Computed values

At the HSE06 on r2SCAN geometries level, an O atom (bonded to 1 Ga and 3 Zn; 2.78 Å from the defect) (the lower in coupling of 2 such) at an O vacancy holding one H (charge -1; as H on metal; the missing O was bonded to 2 Ga and 1 Zn; nearest metals Ga at 1.6 Å, Zn at 2.0 Å, Ga at 2.9 Å, Zn at 3.0 Å and Zn at 3.3 Å) in a-Ga-Zn-O (cation ratio Ga:Zn = 1:5) (remark: such values missed their lab check; a learned potential made the glass; metals trap two of the electrons, and in HSE06 such forms are almost never as stable as charge +1) shows a quadrupole coupling C_Q of ¹⁷O of -3.66 MHz.
At the r2SCAN+rVV10 level, a loss peak (mostly the scissor of NH2 bonded to Si; the lower in wavenumber of 2 such) in the infrared difference spectrum (after less before, reacting groups only, field normal to the surface, 20 cm-1 line width) of the step N-H* + SiMe3(NMe2) → N-SiMe3* + HNMe2 on amorphous Si3N4 with 4.3 NH2 and 4.3 NH per nm² (1.2 nm² cell) (remark: not checked against measurements; one small patch, and a learned potential made the glass; the product may have lower forms) shows an infrared intensity lost (per cell, as that of one line of the same height) of 8.1 km/mol.